We ran RPBE ΔSCF on r²SCAN+rVV10 geometries on a surface Al atom (bonded to 9 Al, and to C of the adsorbate; 0.1 Å above the adsorbate-free surface's top heavy atom) beside reacted Mo(CO)6 (split into C6MoO5 (on Al) and O (on Al)) on bare Al(111) slab (surface coverage 0.91 nm⁻²) (remark: its lab check passed, but had no case like this; other products may be lower) and found that its Al 2p3/2 core-level binding energy (CLBE, Fermi-level reference, aligned to one measured peak) is 72.45 eV and its ΔE$_{B}$(Al 2p3/2) relative to the substrate line is -0.19 eV.
We ran HSE06 ΔSCF on r²SCAN+rVV10 geometries on a surface Al atom (bonded to F and 4 O, and to Cl of the adsorbate; 1.9 Å below the adsorbate-free surface's top heavy atom) beside intact adsorbed SiHCl3 on amorphous Al$_{2}$O$_{3}$ with a surface fluorine density of 7.2 nm⁻² (surface coverage 0.90 nm⁻²) (remark: its lab check passed, but had no case like this; one small patch, and a learned potential made the glass; the surface is metastable, as it has a lower form; its calibration, in a metal, may not carry over; at best metastable, as a reacted form is lower) and found that its BE(Al 2p3/2) relative to E$_{vac}$ of the surface prior to adsorption (single-line experimental calibration) is 81.93 eV.
We ran r²SCAN ΔSCF on r²SCAN+rVV10 geometries on a surface Al atom (bonded to 3 N and F; 1.8 Å below the adsorbate-free surface's top heavy atom) beside intact adsorbed HCl on AlN(0001) with 0.75 F per top-layer Al atom (surface coverage 1.00 nm⁻²) (remark: its lab check passed, but had no case like this; the slab has an unscreened polarization field; the slab's own field lowers the top's lines by roughly 0.55 eV against the substrate's; its calibration, in a metal, may not carry over; at best metastable, as a reacted form is lower; a bond of the surface opens) and found that its BE(Al 2p3/2) relative to E$_{vac}$ of the surface prior to adsorption (single-line experimental calibration) is 81.14 eV.